DFT results

Task: estimate the r2SCAN+rVV10 result for an O atom (bonded to C, and to Hf of the surface; O-C 1.17 Å, O-surface Hf 2.41 Å; one of 2 alike) of intact adsorbed W(CO)6 on bare monoclinic HfO2(-111) (coverage 0.76 per nm²).
Answer: height above the adsorbate-free surface's top heavy atom 1.3 Å

Task: estimate the r2SCAN molecular dynamics result for one impact of a neutral 25 eV O atom on amorphous SiO$_2$ with a free OH surface concentration of 1.4 × 10¹⁴ cm⁻² (incident along the normal, aimed at a point 0.1 Å from the highest Si atom, on a line that passes 1.28 Å from O at the top and 1.96 Å from H 0.1 Å above the top, slab at 0 K) (remark: not checked against measurements; one trajectory, not a mean; a learned potential made the glass).
Answer: number of the slab's bonds left broken (between the atoms that remain, after relaxing) 0.00 and number of new bonds in the slab (between the atoms that remain, after relaxing) 0.00